Calculated properties

RPBE ΔSCF on r²SCAN+rVV10 geometries run on bare (100)-oriented copper surface, O atom (in CO; bonded to C) of the adsorbed product of the step CoCp(CO)2 → Co(C5H5)(CO)* + CO*, θ = 0.99 nm⁻² (remark: its lab check passed, but had no case like this; the product may have lower forms) finished: core-level O 1s binding energy (from the Fermi level, calibrated to one measured line) = 531.13 eV
r²SCAN+rVV10 on r²SCAN geometries run on an extra Ag atom in organosilicate glass (SiCOH) with one methyl group to three Si, Fermi level at mid-gap (remark: not checked against measurements; the glass is a bond-switching model) finished: most stable charge state = 1 e
PBEsol ΔSCF on r²SCAN+rVV10 geometries run on bare (111)-oriented rhodium surface, Cl atom (bonded to 3 Rh of the surface; one of 2 alike) of the adsorbed product of the step TiCl3* → TiCl2* + Cl* (earlier: TiCl4 dissociates at its bond to Cl), θ = 1.01 nm⁻² (remark: not checked against measurements; the product may have lower forms) finished: core-level Cl 2p3/2 binding-energy shift (relative to Cl bonded to Ti in gaseous TiCl4, after adding the adsorbate-free surface's work function) = -2.05 eV
r²SCAN on HSE06 geometries run on monoclinic zirconia, S-for-O substitution, charge +3, spin 1/2, on the O site with 3 Zr at a mean 2.09 Å, about C1 symmetry, nucleus: O with 4 Zr at 2.07 to 2.30 Å, 2.61 Å from the atom with the most spin (remark: this charge is never the stable one; in a test radical the isotropic part was over 25% off the all-electron value) finished: isotropic ¹⁷O hyperfine coupling a = -5.54 MHz, axial ¹⁷O hyperfine coupling b (A∥ = a + 2b) = -2.89 MHz
r²SCAN+rVV10 run on 4-atom indium cluster on oxygen-covered Mo(110) (1/2 monolayer, three-fold hollows, 2×1), minimum-energy surface-parallel geometry finished: shortest In-In distance within the cluster = 3.05 Å, shortest distance to a surface O atom = 2.38 Å, net Bader charge on the cluster = 1.50 e, net Hirshfeld spin moment on the cluster = 0.0 μB, adhesion energy against the free cluster frozen in this shape (positive if bound) = 7.57 eV
r²SCAN+rVV10 run on ClF3 on GaN(0001) with 75% of top Ga sites capped by OH and 25% by H2O, molecularly adsorbed at 0.95 per nm² (remark: not checked against measurements; the slab has an unscreened polarization field; the surface is metastable, as it has a lower form; at best metastable, as a reacted form is lower in r2SCAN+rVV10) finished: adsorption energy (negative if bound) = -0.97 eV
HSE06 run on regular Ge-Ge bond with added H near the interface of nitrided GeO2 on Ge(001), z = 1.1 Å into Ge, with z = 0 at interface 2 (remark: one site in one model; the passivant doesn't stay bonded at the defect; not checked against measurements) finished: binding energy (positive if bound) relative to a free H atom (Fermi level at the VBM of Ge) = 2.50 eV, binding energy (positive if bound) relative to a free H atom (Fermi level at mid-gap of Ge) = 2.17 eV
optB86b-vdW on r²SCAN geometries run on NbN (P-6m2), Pt migration by the vacancy mechanism, on Nb's site, paired with a vacancy of Nb (remark: not checked against measurements; activation energies built on it missed their lab check) finished: migration barrier (within the (001) plane) = 3.12 eV, upper bound on the migration barrier (in all three dimensions) = 3.71 eV, top of the highest hop in which the guest moves (above the lowest guest-vacancy pair) = 2.72 eV
RPBE on rescaled r²SCAN geometries run on AlMo3 (Pm-3n), free-standing [100] nanowire (d = 0.56 nm), 8-atom Al2Mo6 repeat unit (remark: not checked against measurements) finished: excess energy over the bulk crystal (0 K) = 1.739 eV/atom, excess energy per nominal surface area (0 K) = 2.53 J/m²
r²SCAN ΔSCF run on In2O3 (amorphous), O atom (neighbours In at 2.16 Å (which has 6 O), In at 2.19 Å (6 O), In at 2.19 Å (4 O), In at 2.35 Å (6 O); 2.59 Å from the defect) at interstitial H (charge -1; as H on metal; nearest metals In at 1.9 Å, In at 2.7 Å, In at 2.9 Å, In at 3.1 Å and In at 3.2 Å) (remark: not checked against measurements; a learned potential made the glass; usually not the lowest form at this charge; without the cell's charged background, about 0.2 eV higher per unit of positive charge) finished: core-level O 1s binding-energy shift (relative to its element's mean in the defect-free film) = -0.06 eV
LAK on r²SCAN geometries run on Ga2O3 (amorphous), O atom (bonded to 3 Ga; 2.48 Å from the defect) at an O vacancy (charge +2; the missing O was bonded to 3 Ga; nearest metals Ga at 1.9 Å, Ga at 2.4 Å, Ga at 2.7 Å, Ga at 3.0 Å and Ga at 3.2 Å) (remark: such values missed their lab check; a learned potential made the glass) finished: quadrupole coupling C_Q of ¹⁷O = 6.62 MHz
HSE06 ΔSCF on r²SCAN+rVV10 geometries run on hydroxylated (-111) surface of monoclinic HfO2 with 2.3 terminal and 2.3 bridging OH groups per nm², surface O atom (bonded to Hf, and to V of the adsorbate; 0.1 Å above the adsorbate-free surface's top heavy atom) beside the adsorbed product of the step O-H* + VOCl3 → O-VOCl2* + HCl, θ = 0.76 nm⁻² (remark: its lab check passed, but had no case like this; the product may have lower forms) finished: core-level O 1s binding energy (from the vacuum level of the adsorbate-free surface, calibrated to one measured line) = 535.94 eV, core-level O 1s binding-energy shift (relative to the substrate's own line) = 0.75 eV
PBEsol run on single C adatom on the Au(100) surface (remark: the same calculation in r2SCAN+rVV10 missed its lab check on barriers) finished: hopping diffusion barrier in the easiest direction = 0.698 eV
r²SCAN+rVV10 run on ZnMgSe2 (P-4m2), interstitial Ni atom, alloy with ordered site occupancies finished: distance from the Ni atom to its nearest neighbour, Se (charge +2) = 2.36 Å, distance from the Ni atom to its nearest neighbour, Se (charge +1) = 2.28 Å
r²SCAN+rVV10 run on β-Si3N4(0001) (NH2: 6.0/nm², NH: 6.0/nm²), reaction N-SiH2(NHtBu)* + H → N-SiH2* + tBuNH2 (ligand's removal by a hydrogen atom; following N-H* + SiH2(NHtBu)2 → N-SiH2(NHtBu)* + tBuNH2; the grafted Si is bonded to one NH of the surface), cell area 1.50 nm² (remark: the saddle covers only part of the step) finished: H-N distance at the transition state (a bond that the reaction forms) = 1.34 Å, Si-N distance at the transition state (a bond that the reaction breaks) = 1.79 Å, lower bound on the transition state's imaginary frequency = 1586 cm-1
HSE06 run on Zn4SeS3 (P-43m), interstitial Pd atom, alloy with ordered site occupancies (remark: a lower state may be missing; less sure for a partly filled d or f shell; a charge may not be stable; the host's gap may be too narrow; this method missed its lab check) finished: transition level above valence band (+2/+1) = 0.13 eV, transition level below conduction band (+2/+1) = 2.90 eV
HSE06-D3(BJ)//r²SCAN+rVV10 run on H-covered Si(111), reaction GeH3SiH3(g) + H* → SiH3* + GeH4(g) (exchange with a surface group; the molecule's Si atom gives one of its own H atoms to the leaving group, and takes the surface's) at a surface Si atom, 1.15 nm² cell (remark: not checked against measurements) finished: adsorption energy before reaction (negative if bound) = -0.34 eV, reaction energy (from the separated reactants to the separated products) = -0.29 eV, reaction energy (from the separated reactants to the adsorbed products, before desorption) = -0.53 eV, desorption energy of the gaseous product = 0.25 eV
r2SCAN run on a-InGaZnO4 (cooling rate 270 K/ps), O atom (bonded to 2 Ga; 3.70 Å from the defect) at an O vacancy with one H 2.7 Å away (charge -1; as H on metal; the missing O was bonded to 1 In, 1 Ga and 1 Zn; the metals nearest to the vacant site are In at 1.3 Å, Ga at 1.6 Å, Zn at 2.7 Å, In at 3.1 Å and Ga at 3.4 Å) (remark: not checked against measurements; a learned potential made the glass; metals trap two of the electrons, and in HSE06 such forms are almost never as stable as charge +1; without the cell's charged background, about 0.2 eV higher per unit of positive charge; with the core hole its sign may differ) finished: initial-state O 1s binding-energy shift (relative to its element's mean in the defect-free film) = -0.25 eV, initial-state O 1s binding-energy shift (relative to the same atom without the defect) = 0.05 eV
optB86b-vdW on r²SCAN geometries run on Ti2AlN (P63/mmc), Pt on Ti's site (remark: not checked against measurements) finished: solution energy (against bulk Pt and bulk Ti) = 1.96 eV
rev-vdW-DF2//r²SCAN+rVV10 run on (101) face of fluorinated anatase TiO2 (terminal F: 5.2 per nm², bridging F: 5.2 per nm²) after 2.6 O per nm² were each replaced by 2 F atoms, removal of one surface atom as TiF4(g), 1.16 nm² supercell (remark: not checked against measurements; a rebuilt layer, which a real surface needn't reach; an upper bound) finished: removal energy (at the easiest site found, with any ligands taken from the surface) = 1.08 eV
r²SCAN+rVV10 run on Ta_6 cluster on monolayer MoTe2, minimum-energy configuration found, non-reacted with the surface (remark: this method missed its lab check; the program warned about an electronic state) finished: energy per atom relative to the bulk metal = 2.84 eV, binding energy per atom against free atoms (positive if bound) = 5.46 eV, energy to split into adsorbed clusters of 4 and 2 atoms = 6.03 eV
rev-vdW-DF2 run on Al(CH3CH(CH2)CH3)3 adsorbed on Al/Ni-terminated NiAl(110) precovered with 1.2 iPr-amd per nm², 1.64 nm² cell, iPr-amd: N,N'-diisopropylacetamidinate (remark: a rough estimate, and no saddle; the path's top lies elsewhere) finished: energy to press the molecule through the layer, relative to the gas = 1.23 eV
PBEsol run on bare Ir(111), band of the umbrella of CH3 bonded to N (mixed with the antisymmetric deformation of CH3 bonded to Si; 2 modes per cell) at the reacting site before the step SiMe3* → SiMe2* + Me* (earlier: SiMe3(NMe2) dissociates at its bond to NMe2), 1.0 nm² cell (remark: such values missed their lab check in r2SCAN+rVV10) finished: harmonic wavenumber (intensity-weighted mean) = 1372 cm-1
r²SCAN+rVV10 run on Cl-covered α-cristobalite SiO2(101) (Cl coverage = 4.9 nm⁻²), C atom (in C2H6Ga; bonded to 3 H and Ga; one of 2 alike) of reacted GaMe3 (split into C2H6ClGa (with Cl from the slab, with no bond to the surface) and CH3 (on Si)), θ = 0.61 nm⁻² (remark: other products may be lower) finished: bond length C-H = 1.09 Å, bond length C-Ga = 1.94 Å, height above the adsorbate-free surface's top heavy atom = 1.6 Å
PBE0-D3(BJ)/SMD//B3LYP-D4 run on aqueous cleavage of the Si-Si bond of Si(OH)-Si at a corner of a ten-atom cage cut from silicon and capped with H, as on a (111) face (a cluster model of silicon) by water (helped by NH3), 3 extra explicit H2O, [etchant] = 1 M, direct route, no adduct (remark: this method missed its lab check) finished: Gibbs energy barrier at 25 °C (largest rise from the reactants or any minimum reached first) = 58.7 kJ/mol, log10 of the Eyring rate per bond in s⁻¹ (25 °C, 1 mol/L of etchant) = 2.5
rev-vdW-DF2 run on I adatom on Ru(0001) precovered with 9.8 O atoms per nm², supercell area of 1.02 nm² finished: shortest bond from adsorbate I to surface Ru = 2.74 Å
ωB97M(2) with measured sublimation enthalpies and rev-vdW-DF2's formation energy of the solid run on reaction MoOCl4(g) + 3 SiH3CH3(g) → MoSi2(s) + SiCl4(g) + CO(g) + 5 H2(g) + 2 CH4(g) (remark: the same calculation in ωB97M-V missed its lab check) finished: reaction enthalpy at 298 K = -3.73 eV
LC-ωPBE-D3(BJ)/SMD//B3LYP-D4 run on the aqueous oxidation of the Ga-P bond of Ga(OH)2(H2O)-PH2 (a cluster model of GaP) by H2O2, 6 further explicit waters, etchant at 1 mol/L, multistep oxidation (remark: this method missed its lab check; the change with temperature is unreliable; the metal has fewer neighbors than in many solids, so may react far more easily than its film; the metal may hold too few waters; ωB97M-V's barriers on metals are below measured ones) finished: log10 of the Eyring rate per bond in s⁻¹ (80 °C, 1 mol/L of etchant) = -5.0
HSE06 run on silicon carbodiimide nitride (Aea2), vanadium-for-C substitution (remark: less sure for a partly filled d or f shell; a charge may not be stable; the carriers may be the host's own; the host's gap may be too narrow; this method missed its lab check) finished: transition level above valence band (-3/-4) = 5.78 eV, transition level below conduction band (-3/-4) = 0.00 eV
rev-vdW-DF2 run on Al(dmap)I2 adsorbed on Al/Cu-terminated θ-CuAl2(101), dmap: 1-dimethylamino-2-propoxide (remark: some starts fell apart, so it may be short-lived) finished: zero-point energy change on adsorption = -0.01 eV, net Bader charge on the adsorbate = -0.52 e, work function change on adsorption (one adsorbate per 1.88 nm²) = -0.52 eV, highest harmonic wavenumber of the adsorbate = 3031 cm-1
LAK with a full core hole on r²SCAN geometries run on a-In–Ga–Zn–O with cation ratio In:Ga:Zn = 3:2:1, O atom (neighbours Ga at 1.84 Å (which has 5 O), In at 2.03 Å (5 O), In at 2.15 Å (6 O)), quenched structure 4, no defects, broadening of 1 eV, energy axis shifted so the ZnO peak matches experiment (remark: such values missed their lab check; a learned potential made the glass) finished: onset of the O K-edge absorption (where the cross-section reaches 0.25 Mb) = 532.14 eV, centroid of the O K-edge absorption (over 528 to 548 eV) = 538.42 eV, peak energy of the O K-edge absorption (1st of 2 peaks) = 534.0 eV, peak energy of the O K-edge absorption (2nd of 2 peaks) = 536.8 eV
optB86b-vdW run on bilayer of GaSe-type GaInSe2 (Se-Ga-In-Se from the bottom) in AbbA CbbC stacking, stacking sequence read from the bottom up, capital letters denote anions (remark: not checked against measurements) finished: electrostatic potential step (vacuum above minus below) = -411.3 mV, interlayer shear mode of rigid layers = 13.7 cm-1, interlayer breathing mode of rigid layers = 22.7 cm-1